Compound  Space group  Case  Method  Remark  Result
cesium palladium copper chloride Cs2PdCuCl6  I4/mmm, tetragonal  -  HSE06  -  heat of formation -1.22 eV per atom
HfAu2  P6/mmm  on the lattice of HfCu2  PET-OMat-S (machine-learned potential)  without LO-TO splitting  highest-frequency Γ mode without LO–TO splitting 272 cm⁻¹
lead zinc tin sulfide Pb3ZnSn2S6  C2/m, monoclinic  on the lattice of Pb3CdSn2S6  HSE06  -  calculated electronic band gap 0.93 eV
Ta2CrIr  P4/mmm  -1.2% biaxial strain in the (001) plane  PBEsol  without LO-TO splitting  highest-frequency Γ mode without LO–TO splitting 275 cm⁻¹
MgZn3Se4  R3m  -  B1WC  -  calculated electronic band gap 2.36 eV
ordered Cd0.4Hg0.6Te  R3m, rhombohedral  -  LDA  -  cell volume per atom 34.0 Å³/atom
rubidium potassium aluminum fluoride RbKAlF5  Pmmm, orthorhombic  -  PBEsol  -  calculated electronic band gap 6.47 eV
Sc2HgSeTe3  P1, triclinic  -  PBEsol  without LO-TO splitting  highest-frequency Γ mode without LO–TO splitting 274 cm⁻¹